gas-phase reaction MoO2Br2 + Si(NH2)4 → MoO(NHSi(NH2)3)(OH)Br2, second reactant: a molecular model of an amino group; surface modeled: silicon nitride | ωB97X-D3(BJ) (ωB97X-V for some structures) (remark: the new group bends back onto the metal, which a surface may not allow) | S(products) − S(reactants) at 298 K and 1 bar -173.1 J/(mol K) | ΔZPVE from reactants to products 3.4 kJ/mol
LuNiBC (P4/nmm), r2SCAN structure | r2SCAN + Boltzmann transport with a constant mean free path (remark: not checked against measurements) | three-axis average of the transverse orbital MR at a field-mean free path product of 100 T nm 0.58 % | three-axis average of the transverse orbital MR at a field-mean free path product of 1000 T nm 19 % | longitudinal orbital MR (three-axis average, field × mean free path = 100 T nm) 0.16 % | longitudinal orbital MR (three-axis average, field × mean free path = 1000 T nm) 3.4 %
amorphous SiO2 film surface with an areal OH density of 4.1/nm², reaction O-[C4H12NSi]* + Hf(MeCp)2Me2 → O-Hf(MeCp)2Me* + [C4H12NSi]Me (Hf(MeCp)2Me2 = dimethylbis(methylcyclopentadienyl)hafnium) at a full inhibitor layer of bis(dimethylamino)dimethylsilane (bound by SiMe2(NMe2)2 + H* → SiC4H12N* + C2H7N; 2.1 per nm²), less one molecule per cell,, cell footprint 1.45 nm², gas pressure set to 10 Pa | transition-state theory on ωB97M-V//r2SCAN+rVV10 (remark: not checked against measurements; a higher saddle may lie on the way; from a constrained structure, not a true saddle; one patch of a glass that a learned potential made; the reference layer relaxed to a lower form; the slab has a lower form; the true top may be higher; with estimated vibrations) | common logarithm of the forward reaction rate coefficient (per second, from the adsorbed state) at 250 °C -16.1
low-density amorphous InGaZnO4 (5.24 g/cm³), In atom (with a share of the trapped electrons; neighbours O at 2.09, 2.19, 2.21 and 2.57 Å; nearest metal In at 2.74 Å; 1.56 Å from the defect) at an O vacancy holding one H (charge -1; as H on metal; the missing O was bonded to 2 In and 1 Ga; nearest metals In at 1.6 Å, In at 2.0 Å, In at 2.9 Å, In at 3.5 Å and Ga at 3.5 Å) | r2SCAN meta-GGA (remark: a learned potential made the glass; metals trap two of the electrons, and in HSE06 such forms are almost never as stable as charge +1) | change in atomic-sphere s occupancy Δns (same atom, with the defect minus without) 0.12
hydroxylated (0001) surface of α-Al2O3 with a bridging OH density of 15.3 nm⁻², C atom (in a molecule with no bond to the surface; bonded to H and 2 C; one of 5 alike) of intact adsorbed aniline, surface coverage 0.73 nm⁻² | PBEsol ΔSCF on r2SCAN+rVV10 geometries | binding energy Eb of the carbon 1s level with respect to the vacuum level of the surface without adsorbates (calibrated to one measured line) 289.43 eV
short-circuited VN(111)/HfO2(001)/VN(111) capacitor with a polar Pca2_1 film and N-terminated electrodes, thickness: 8 cation planes, electrodes: VN (B1) strained to the film, model: abrupt single-domain, P reference: cubic fluorite | r2SCAN+rVV10 (remark: not checked against measurements) | avg. out-of-plane polar cation–anion offset (bulk) 0.29 Å
reaction FeBr2(CO)(g) + e⁻ → FeBr2⁻(g) + CO(g) | ωB97M-V//ωB97X-D3(BJ) (remark: not checked against measurements) | 0 K thermochemical limit for the reaction -1.78 eV
Al3Sc(111)/B/Al3Sc(111) contact (L1_2 leads, 8.1 B atoms/nm²), bottom-to-top order, close-packed directions parallel, both leads aligned | PBEsol + Landauer transport (remark: the same calculation in r2SCAN missed its lab check on sharp joins of pure metals; an idealized interface; a lower structure may exist) | specific resistance 1.71 fΩ m² | average electron reflection coefficient 48.0 % | ballistic Landauer conductance per unit area 0.2813 ×10¹⁵ S/m²
Y-doped t-ZrO2 (P42/nmc, 6.25% cation substitution, 1.56% of O sites vacant for charge compensation, dopants filling successive cation planes normal to the polar-phase c axis), fully relaxed Zr30Y2O63 supercell | r2SCAN meta-GGA | shortest axis of the pseudocubic unit cell 5.108 Å | length of the middle pseudocubic axis 5.112 Å | max(apc, bpc, cpc) 5.210 Å
gas-phase dissociation IrCp(C2Me2)(CO)⁺ → IrCp(C2Me2)⁺ + CO, C2Me2: 2-butyne | ωB97M-V//ωB97X-D3(BJ) (remark: not checked against measurements) | dissociation energy (T = 0 K) 1.39 eV
aqueous conversion of [In(C2H3O2)(H2O)5]²⁺ (octahedral, singlet, ligand bound by 1 carboxyl O) to [In(C2H3O2)(H2O)5]²⁺ (pentagonal bipyramidal, singlet, ligand bound by 2 carboxyl O), ligand, in any protonation state: acetate | PBE0-D3(BJ)/SMD//B3LYP-D4 with no outer waters (remark: not checked against measurements) | standard Gibbs energy difference (products − reactants) at 25 °C 7.6 kJ/mol
La-Ta co-doped m-HfO2 (P21/c), 6.25 cat% La and 6.25 cat% Ta, epitaxially strained to the (001) plane of the polar phase at +2% biaxial strain, in its own lowest-energy orientation, single Hf28La2Ta2O64 SQS | r2SCAN+rVV10 | ρ 9.838 g cm⁻³ | effective phonon frequency of the polar modes 320 cm-1
Mo adatom on bare WC(0001), W-terminated, without surface reaction | DFT (PBEsol) (remark: the same calculation in r2SCAN+rVV10 missed its lab check) | energy gain on adsorption of an isolated atom, E(slab) + E(free atom) − E(adatom/slab) 5.61 eV
pristine TiN(100), SiH3(NSi2H6) adsorbed, supercell area of 1.16 nm² | rev-vdW-DF2//r2SCAN+rVV10 (remark: not checked against measurements) | adsorption energy for molecular (undissociated) adsorption, negative if favorable -1.55 eV
gas-phase ion-pair dissociation e⁻ + TiCl3(NSi2H6) → TiCl2(NSi2H6)⁺ (rearranged) + Cl⁻ + e⁻ | PBE0-D3(BJ)//ωB97X-D3(BJ) (remark: not checked against measurements) | 0 K thermochemical limit for the reaction 7.78 eV
polar orthorhombic (Pca21) ZrO2 with Sr on 3.12% of the cation sites and compensating vacancies on 1.56% of the O sites, (111) film at 0% biaxial strain, one quasi-random Zr31SrO63 cell, lowest unconstrained path found for polarization reversal in 32 formula units | r2SCAN meta-GGA (remark: not checked against measurements) | ferroelectric switching barrier 30.6 meV per formula unit
one Na atom on free-standing monolayer 1H-MoS2 with a vacancy of one Mo and three of its S neighbours (cut from the upper face) | HSE06+rVV10 on r2SCAN+rVV10 geometries (remark: not checked against measurements) | penetration barrier from above, relative to the landing site 1.57 eV | energy barrier for penetration through the sheet from below, measured from the landing site 1.58 eV
β-Si3N4 (P63/m), interstitial Ta, charge +1, spin 1, about S6 symmetry, nucleus: Si with 4 N at 1.71 to 1.77 Å, 2.82 Å from the atom with the most spin, mean of 6 alike | r2SCAN on HSE06 geometries | spin density integrated over the atom's Voronoi cell 0.016 electrons
the gas-phase dissociative electron attachment e⁻ + SeH(SiMe3) → Se(SiMe3)⁻ + H | PBE0-D3(BJ)//ωB97X-D3(BJ) (remark: not checked against measurements) | 0 K thermochemical limit for the reaction 0.83 eV
*CH3CH(CH3)CH3 → *CH3C(CH3)CH3 + *H on the Hf/N-terminated HfN(100) facet | RPBE//rev-vdW-DF2 (remark: the program warned about an electronic state) | ETS relative to the gas-phase reactant 2.02 eV
wurtzite GaN (P63mc), Si on Ga's site, charge +1, C3v symmetry, local vibrational mode: the 3rd highest of 5, mainly a stretch of N-Si | PBEsol at r2SCAN's lattice (remark: may lie within the host's longitudinal optical band) | ω_harm 742 cm-1
adsorption layer of C6H6 on the (021) facet of TiSi2 (C49 phase, silicon termination, cell edges a < c < b), A = 1.9 nm² | rev-vdW-DF2 (remark: not checked against measurements) | adsorption energy per adsorbate averaged over the adlayer, 0.5 per square nanometre, negative if bound -0.49 eV | adsorption energy per adsorbate averaged over the adlayer, 1.1 per square nanometre, negative if bound -0.49 eV | adsorption energy per adsorbate averaged over the adlayer, 1.6 per square nanometre, negative if bound -0.50 eV | adsorption energy per adsorbate averaged over the adlayer, 2.1 per square nanometre, negative if bound -0.49 eV
amorphous SiCN:H dielectric whose H atomic fraction is 39% (represented by Si36N22C28H54), one Kr atom, one amorphous cell, at the diffusion path's bottleneck, nearest atom 1.69 Å from its center in the gas-free matrix, minimum penetrant–matrix distance Kr–H 2.72 Å | r2SCAN+rVV10 (remark: not checked against measurements; the glass is a bond-switching model) | permeation energy barrier ΔE_perm (top of the easiest pathway through the glass, with the free gas as zero) 0.30 eV | diffusion barrier (highest point on the lowest-barrier path through the glass, relative to the lowest-energy site) 0.60 eV | ZPE correction to the permeation barrier 0.01 eV
gaseous Cr(CO)5(PMe3) | ωB97M-V//PBE0-D3(BJ) | ground-state spin multiplicity, M = 2S + 1 1